{"formula": "AgAu5Sb6", "sg": "C2/m", "xc": "r2SCAN meta-GGA", "shear modulus [GPa]": 21.1, "Young modulus [GPa]": 58.6, "Poisson's ratio ν": 0.38, "mass per unit volume [g/cm3]": 10.8, "bulk modulus B [GPa]": 84.7, "A_U": 6.6}
{"formula": "SrCr2(P2O7)2", "sg": "P-1", "xc": "r2SCAN+U", "shear modulus [GPa]": 52.4, "Young modulus [GPa]": 130, "Poisson's ratio ν": 0.24, "mass per unit volume [g/cm3]": 3.58, "bulk modulus B [GPa]": 77.5, "A_U": 1.3}